r²SCAN run on Ca2Pt2Al (space group C2/c), element: H finished: mean binding energy of the H atoms taken up on filling = 0.13 eV